First-principles data

decomposition of surface-bound CH$_3$CH(CH$_3$)OH to surface-bound CH$_3$CH(CH$_2$)OH and H on Mo(110) with 2.9 coadsorbed (CH$_3$)$_3$CN per nm², A = 1.75 nm² by harmonic transition-state theory on r²SCAN+rVV10//rev-vdW-DF2 (remark: the same calculation in rev-vdW-DF2 missed its lab check on clean surfaces' barriers; may be too fast, as any rise to the separated fragments isn't counted) => log10 of the forward rate constant in s⁻¹ at 200 °C 4.7, log10 of the forward rate constant in s⁻¹ at 300 °C 6.0, log10 of the forward rate constant in s⁻¹ at 400 °C 6.9, log10 γ (reaction probability per gas-phase collision with the surface, no blocking by the layer, 300 °C) -6.1
hydroxylated monoclinic HfO2(-111), with 2.3 terminal OH and 2.3 bridging OH per nm², surface O atom (bonded to 2 Hf, and to Ga of the adsorbate; 0.7 Å below the adsorbate-free surface's top heavy atom) beside the adsorbed product of the step O-H* + GaEt3 → O-GaEt2* + C2H6, coverage 0.76 per nm² by HSE06 ΔSCF on r²SCAN+rVV10 geometries (remark: its lab check passed, but had no case like this; the product may have lower forms) => BE(O 1s) relative to E$_{vac}$ of the surface prior to adsorption (single-line experimental calibration) 534.99 eV, XPS chemical shift of O 1s from the substrate component -0.20 eV
α-Al2O3 [R-3c], Ga on Al's site next to Hf on Al's site, charge +1, atom: Hf with 6 O at 1.98 to 2.11 Å, part of the defect by HSE06 ΔSCF on r²SCAN geometries (remark: such values missed their lab check, which had only other elements; the frozen core may make Hf's shifts 10 to 20% too large) => Hf 4f core-level shift with respect to Hf_Al in the +1 charge state -0.04 eV
Si(001)–Al$_2$O$_3$ interface, Si atom (bonded to 1 O at 1.81 Å and 2 Si at 2.33 Å; 0.0 Å from the defect's centre; 0.6 Å into the Si from the interface) at a Si dangling bond (backed by two Si and one O) (charge -1; 0.6 Å into the Si from the interface) in a stack by HSE06 (remark: one small model of the interface) => ground-state intrinsic atomic orbital charge q$_{IAO}$ of Si 0.21 e
additional O atom in a-VN, begun with parallel moments, mean over cells, without zero-point energy by r²SCAN on rescaled PBEsol geometries (remark: not checked against measurements; this functional tends to overestimate metals' moments; a most stable site has a host atom moved to another place, and a lower one may have been missed; the glass itself settled at a site, which makes this unsure; the magnetic state may change with the impurity at a site; a learned potential made the glass) => solution energy E$_s$ per dissolved atom at the energetically preferred site, from O$_2$ gas (spin S = 1) -3.53 eV
transition structure of aqueous Sn-O bond scission by water in the Sn(OH)$_3$-OSn(OH)$_3$ cluster representing SnO$_2$, 3 further explicit waters, in pure water, hydrolysis; at this point: Sn-O breaks by B3LYP-D4/C-PCM => modulus of the imaginary frequency ω$_i$ 76 cm⁻¹
(0001) surface of α-quartz SiO$_2$ bearing 9.7 geminal silanols per nm², gain peak (mostly the antisymmetric deformation of CH3 bonded to Si) in the infrared difference spectrum (after less before, reacting groups only, field normal to the surface, 20 cm-1 line width) of the step O-H* + SiMe3(NMe2) → O-SiMe3* + HNMe2, simulation cell of 1.4 nm² by r²SCAN+rVV10 (remark: such values missed their lab check in r2SCAN+rVV10; the product may have lower forms) => harmonic wavenumber 1458 cm⁻¹
gaseous GeH2ClSiHCl2 by ωB97X-D3(BJ) => dipole moment 1.46 D
amorphous mixed oxide of indium, gallium and zinc in the atomic proportions 3:2:1, O atom (bonded to 3 In and 1 Ga; 3.56 Å from the defect) at an O vacancy (charge 0; the missing O was bonded to 1 In, 1 Ga and 1 Zn; nearest metals Zn at 2.1 Å, In at 2.3 Å, Ga at 2.5 Å, Ga at 2.6 Å and Zn at 3.2 Å) by LAK on r²SCAN geometries (remark: such values missed their lab check; a learned potential made the glass) => ¹⁷O quadrupolar coupling constant C_Q -2.64 MHz
gas-phase abstraction reaction of F atoms with Ga(CH$_3$)$_3$ to give Ga(CH$_2$)(CH$_3$)$_2$ and HF by PBE0-D3(BJ)//ωB97X-D3(BJ) (remark: the same calculation in ωB97M-V missed its lab check on activation energies; the saddle lies below the separated products) => activation enthalpy ΔH‡ at 298 K for the doublet pathway from isolated reactants -160.0 kJ mol⁻¹
diamond cubic elemental silicon, I substitutional, q = +2, S = 1/2, n$_{def}$ = 1 × 10²⁰ cm⁻³, no scattering by free electrons or holes by PBEsol (partly with r²SCAN force constants) + T-matrix and Boltzmann transport (remark: the same calculation in r2SCAN missed its lab check on dopants that give free carriers; leaves out scattering by the defect's spin or reorientation; from a small supercell, whose images affect the defect strongly) => lattice contribution to the thermal conductivity at 200 K 63.1 W m-1 K-1, lattice contribution to the thermal conductivity at 400 K 37.9 W m-1 K-1, lattice contribution to the thermal conductivity at 600 K 27.7 W m-1 K-1
pristine hexagonal La$_2$O$_3$(0001), C atom (bonded to N and 2 C, and to La of the surface) of intact adsorbed aniline, θ = 0.83 nm⁻² by PBEsol ΔSCF on r²SCAN+rVV10 geometries (remark: not checked against measurements; a little less sure, as it converged slowly) => C 1s core-electron binding energy shift (ΔCEBE) relative to C bonded to N and 2 C in an isolated aniline molecule -0.46 eV
cubic diamond (carbon), complex formed by the vacancy and an Al substitutional, total magnetic moment 0 μB for q = +1 and 1 μB for q = 0 by DD-r²SCAN (remark: such values missed their lab check) => vertical emission energy for recombination of a conduction band electron with the defect in charge state +1 4.63 eV, vertical photoionisation energy for electron release from charge state 0 4.98 eV, vertical PL energy, valence band hole captured by the defect at q = 0 0.60 eV, vertical absorption energy for exciting a valence band electron to the defect at charge +1 0.96 eV
amorphous In-Zn-O with In:Zn = 1:2, Zn atom (bonded to 3 O; to 4 O without the defect; 1.62 Å from the defect) at an O vacancy (charge 0; the missing O was bonded to 1 In and 2 Zn; nearest metals Zn at 1.6 Å, Zn at 1.6 Å, In at 1.9 Å, Zn at 3.3 Å and Zn at 3.4 Å) by r²SCAN (remark: not checked against measurements; a learned potential made the glass; with the core hole its sign may differ) => ΔE$_B$(Zn 1s, initial state) with respect to the pristine-film Zn average 1.17 eV, Zn 1s binding energy shift without final-state effects, relative to the same atom in the absence of the defect 1.00 eV
RuO(CH$_2$CHCHCH$_2$)(ads) → Ru(CH$_2$CHCHCH$_2$)(ads) + O(ads) on Ru(10$\bar{1}$5) at an O precoverage of 8.9 nm⁻², A = 1.35 nm² by harmonic transition-state theory on r²SCAN+rVV10//rev-vdW-DF2 (remark: the same calculation in rev-vdW-DF2 missed its lab check on clean surfaces' barriers; the layer rearranges into a higher form than its reference, and a lower one may exist; the search may have missed a lower arrangement of the layer) => log10 of the forward rate constant in s⁻¹ at 200 °C -1.7, log10 of the forward rate constant in s⁻¹ at 300 °C 0.9, log10 of the forward rate constant in s⁻¹ at 400 °C 2.7, lg(k$_{rev}$/s⁻¹) at 300 °C, site-normalised, unit coverages 0.2
intermediate in the gas-phase ligand-exchange reaction CoCl$_2$ + Zn(C$_2$H$_5$)$_2$ → Co(C$_2$H$_5$)Cl + Zn(C$_2$H$_5$)Cl, quartet, with both the old and the new bonds by ωB97M-V//ωB97X-D3(BJ) (remark: not checked against measurements) => enthalpy relative to the separated reactants at 298 K -86.5 kJ mol⁻¹
Ag at the coincidence interface of Cu(111) with two sheets of 2H-MoS2, one solute atom per 1.04 nm², with MoS$_2$ strained -0.2% and -0.2% to fit a 19:12 surface-cell match at 6.6° rotation by rev-vdW-DF2 (remark: the same calculation in r2SCAN missed its lab check; an idealized interface, with no sites tried inside the MoS2) => change in Griffith work of interfacial separation per solute atom (Rice-Wang, negative if embrittling), solute on the copper fracture surface -0.26 eV
4H-SiC [P63mc], B on Si's site next to C on Si's site, 4H polytype, charge 0, spin 1/2, on the quasi-cubic site of Si and the quasi-cubic site of Si, about C1 symmetry, nucleus: C with 4 C at 1.57 to 1.67 Å, part of the defect, 1.57 Å from the atom with the most spin by PBEsol on HSE06 geometries => ¹³C Fermi contact term a -17.1 MHz, ¹³C anisotropic hyperfine parameter b (A∥ = a + 2b) 0.85 MHz, site spin magnetisation (Voronoi-cell integration) 0.001 electrons
ordered Ga$_{0.5}$Al$_{0.5}$Sb [P$\bar{4}$m2], substitutional Sr on the Ga site, ordered alloy by r²SCAN+rVV10 with HSE06 band edges (remark: a further charge may be stable; this method missed its lab check) => most positive stable charge state 0.00 e, lowest value of q among the stable charge states -1 e
monoclinic zirconium(IV) oxide [P2$_1$/c], interstitial C atom, total magnetic moment 0 μB for q = +4 and 1 μB for q = +3, metastable configuration at q = +4 by DD-r²SCAN (remark: one charge is never the lowest (negative U); such values missed their lab check) => vertical emission energy for recombination of a conduction band electron with the defect in charge state +4 1.00 eV, vertical photoionisation energy for electron release from charge state +3 5.21 eV
Ir(CH2CHCHCH2)Cp adsorbed on Ir(211) precovered with 1.6 (Cp) per nm², A = 1.82 nm² by rev-vdW-DF2 => net QTAIM charge on the adsorbate -0.05 e, adsorption-induced work function shift Δφ -0.40 eV, maximum harmonic vibrational wavenumber of the adsorbate 3153 cm⁻¹
an SnS-type monolayer of SnGeSSe (Ge and Se above, Sn and S below), in a form that is relaxed from a start with the two planes slid opposite ways, and the metals close together between the chalcogens, on the polar form's lattice by PBEsol (remark: not checked against measurements) => energy referenced to the polar state 256.08 meV per 4-atom cell
amorphous mixed oxide of indium, gallium and zinc in the atomic proportions 4:1:1, O atom (bonded to 4 In; 2.88 Å from the defect) at an O vacancy (charge 0; the missing O was bonded to 2 In and 1 Ga; nearest metals Ga at 1.6 Å, In at 1.8 Å, In at 2.5 Å, In at 3.3 Å and In at 3.5 Å) by LAK on r²SCAN geometries (remark: such values missed their lab check; a learned potential made the glass) => ¹⁷O quadrupolar coupling constant C_Q 1.33 MHz
(0001)-oriented AlN with three-quarters of a monolayer of fluorine atoms, referenced to the topmost aluminum layer, C atom (bonded to 3 H and N; C-N 1.51 Å) of intact adsorbed SiMe3(NMe2), θ = 1.00 nm⁻² by r²SCAN ΔSCF on r²SCAN+rVV10 geometries (remark: its lab check passed, but had no case like this; the slab has an unscreened polarization field; the slab's own field lowers the top's lines by roughly 0.55 eV against the substrate's; a bond of the surface opens) => BE(C 1s) relative to E$_{vac}$ of the surface prior to adsorption (single-line experimental calibration) 291.57 eV
O vacancy with 2 N in place of 2 O beside it near the interface of amorphous HfO2 on monolayer WSe2, a-HfO$_2$ side of interface 1, d = 2.0 Å by HSE06+D3(BJ) (remark: one site in one model; the defect moves or rebonds away from this site; a nearby site is lower; a lower state of another sort isn't counted; includes a wider rearrangement of the stack; this method missed its lab check) => CTL (+1/0) referenced to the VBM of single-layer WSe$_2$ 0.93 eV
bare anatase TiO2(101), F atom (bonded to C, and to Ti of the surface) of intact adsorbed hexafluoroacetylacetone (enol), coverage 0.86 per nm² by r²SCAN on r²SCAN+rVV10 geometries (remark: at best metastable, as a reacted form is lower) => ground-state Bader charge of F -0.67 e, Q$_{Bader}$ of F (final state, incl. core-hole charge) 0.04 e, core-hole-induced increase in the adsorbate's Bader electron count (overestimates CT) 0.13
amorphous In-Zn-O with In:Zn = 2:1, O atom (bonded to 3 In and 1 Zn; 2.94 Å from the defect) at an O vacancy (charge +2; the missing O was bonded to 3 In; nearest metals In at 2.1 Å, In at 2.5 Å, In at 2.8 Å, Zn at 3.0 Å and Zn at 3.3 Å) by HSE06 on r²SCAN geometries (remark: such values missed their lab check; a learned potential made the glass; includes a lasting rearrangement of the glass) => ¹⁷O quadrupolar coupling constant C_Q -1.38 MHz
amorphous In-Ga-O with In:Ga = 2:1, 12 non-hydroxyl O atoms (those within 4 Å of the defect) at interstitial H (charge +1; as a hydroxyl; nearest metals In at 2.6 Å, Ga at 2.6 Å, In at 2.7 Å, In at 2.8 Å and In at 3.5 Å) by r²SCAN (remark: not checked against measurements; a learned potential made the glass; without the cell's charged background, about 0.2 eV higher per unit of positive charge) => average initial-state O 1s BE shift vs. the same atoms in the defect-free cell 0.05 eV
wurtzite zinc monoxide [P6$_3$mc], complex formed by an interstitial Li atom and substitutional Cu on the Zn site, charge +1, spin 1/2, about C1 symmetry, nucleus: Cu with 4 O at 1.87 to 2.29 Å and 1 Li at 2.41 Å, part of the defect and with the most spin by DD-PBE0 on HSE06 geometries (remark: transition-metal guests' couplings missed their lab check; the orbital term is left out, and may be large) => ⁶³Cu anisotropic hyperfine constant b (A∥ = a + 2b) -266 MHz
SrO-terminated tetragonal SrTiO$_3$(001), initially clean, with 14.9 HF nm⁻² adsorbed, cell area 1.21 nm² by HSE06//r²SCAN+rVV10 (remark: a rebuilt layer, which a real surface needn't reach) => modification-induced vacuum level shift, measured against the potential deep inside the slab 3.15 eV
shorted capacitor of wurtzite Al0.67Sc0.33N (0001) on Mo(110) and under Ru(0001), 8 cation planes thick, ordered alloy with zigzag chains of the rarer cation, bcc Mo and hcp Ru strained to fit the film, abrupt single-domain model, polarized away from the top interface by RPBE on r²SCAN+rVV10 geometries (remark: the same calculation in HSE06 missed its lab check) => electron Schottky barrier height with polarization pointing away from the interface 1.37 eV, n-type Schottky barrier with polarisation pointing towards the interface 1.20 eV, Φ$_p$ (P pointing away from the interface) 1.54 eV, hole barrier height for polarization directed toward the interface 1.71 eV
interstitial Nb in amorphous Ta$_{50}$Si$_{20}$N$_{30}$, relaxed from the largest voids, site-averaged by r²SCAN (remark: a learned potential made the glass) => QTAIM charge of Nb at the equilibrium position 1.09 e, V$_{Bader}$(Nb) at the energy minimum 13.6 Å³, m_Nb at the local minimum 0 μ_B, nearest-neighbor distance of Nb in the relaxed structure 2.12 angstrom